Calculated properties

r2SCAN predicts that an O-site vacancy (VO) in baddeleyite-type hafnium oxide (on the O site with 4 Hf neighbours at a mean 2.20 Å, net spin 1 μB at charge -1 and 2 μB at charge -2) (remark: the spin is unsure; one charge would lose its carrier to a band; such energies were too low in their lab check) has an E<sub>opt</sub> (vertical), electron photoionization to the conduction band from charge -2 of 0.42 eV.